DFT results

With r2SCAN+rVV10, we obtain for Re4/Ir(111) (most stable isomer lying flat on the surface) a minimum Re-Re interatomic distance in the cluster of 2.36 Å, a minimum distance to surface Ir atoms of 2.46 Å, a Q_Bader of the cluster of 1.22 e, a Σm_Hirshfeld over the cluster atoms (spin only) of 0.0 Bohr magnetons and an adhesion energy from a single-point free-cluster reference at the supported geometry (positive if bound) of 14.62 eV.
Calculations on an Re_2 cluster adsorbed on the α-cristobalite SiO2(101) surface at a coverage of 4.9 single silanols/nm² (most stable isomer lying flat on the surface) with r2SCAN+rVV10 yield a minimum Re-Re interatomic distance in the cluster of 2.11 Å, a minimum distance to surface O atoms of 2.24 Å, a Q_Bader of the cluster of 0.14 e, a Σm_Hirshfeld over the cluster atoms (spin only) of 0.1 Bohr magnetons and an adhesion energy from a single-point free-cluster reference at the supported geometry (positive if bound) of 1.12 eV.